DFT results

DFT-LDA run on orthorhombic scandium iron cobalt antimonide ScFeCo2Sb2 in Pmn21, orthorhombic, (010) face, thickness t = 8.2 Å finished: net magnetization = 0.52 μB per atom
DFT (r2SCAN) run on monoclinic hafnium tantalum tin selenide HfTa2SnSe8 in P2/m, monoclinic, neutral tantalum vacancy, 36 atoms/cell finished: density of states within about 0.4 eV of the Fermi energy = 0.188 states/eV per atom
rSCAN run on tetragonal zirconium titanium nitride ZrTi4N5 in I4/m, tetragonal finished: density of states within about 0.4 eV of the Fermi energy = 0.420 states/eV per atom
hybrid DFT (HSE06) run on K2FeCuC6N6 in P-1 finished: calculated electronic gap between occupied and empty levels = 3.370 eV, max. atomic spin moment ms = 0.773 μB
DFT (PBEsol) run on monoclinic barium copper oxide Ba2Cu2O3 in C2/m, monoclinic finished: heat of formation = -1.70 eV atom⁻¹
DD-PBE0 run on tetragonal copper zinc tin sulfide Cu2ZnSnS4 in I-4, tetragonal, substitutional carbon impurity at the sulfur site, substitution level 1/16 (remark: doubtful) finished: total spin magnetic moment of the cell = 0.250 μB, max. atomic spin moment ms = 0.046 μB
hybrid DFT (HSE06) run on orthorhombic Ti3Rh intermetallic in Cmcm, orthorhombic, substitutional tantalum impurity at the titanium site (site 1 of 2), substitution level 1/24 finished: density of states within about 0.4 eV of the Fermi energy = 0.568 states/eV per atom
MACE-MPA-0 (machine-learned potential) run on tetragonal zinc tin selenide Zn2SnSe4 in I-42m, tetragonal, neutral selenium vacancy, 35-atom supercell, elemental reference states finished: E_form = 1.57 eV
mBEEF run on hexagonal Ta2N in P-31m, trigonal, substitutional lead impurity at the tantalum site, substitution level 1/18 finished: density of states within about 0.4 eV of the Fermi energy = 0.373 states/eV per atom
hybrid DFT (HSE06) run on hexagonal LiYbPb intermetallic in P-6m2, hexagonal, (11-20) face, thickness t = 4.8 Å finished: density of states within about 0.2 eV of the Fermi energy = 0.588 states/eV per atom
PET-MAD-S 1.6+D3(BJ) (machine-learned potential) run on monoclinic In2TeS4 in C2/m, monoclinic finished: bulk modulus B0 = 22 GPa
DFT (PBEsol) run on monoclinic MgCu2SiSTe3 in Cm, monoclinic finished: heat of formation = -0.34 eV atom⁻¹
hybrid DFT (HSE06) run on monoclinic indium aluminum antimonide In3Al2Sb5 in Cm, monoclinic, neutral indium antisite on the aluminum site (site 1 of 2), 30-atom supercell, elemental reference states (remark: doubtful: it includes the strain energy of another functional's geometry) finished: E_form = 0.02 eV
TASK run on orthorhombic potassium palladium sulfide K2PdS2 in Cmc21, orthorhombic finished: calculated energy gap = 1.66 eV
DFT (r2SCAN) run on Ta2VC2 in R-3m, (11-20) surface, 4.6 Å film finished: γ_surf = 3.53 J m-2
DFT (PBEsol) run on tetragonal BaCaAsF in P4/nmm, tetragonal, (100) face, thickness t = 9.4 Å finished: VBM depth below vacuum = 2.99 eV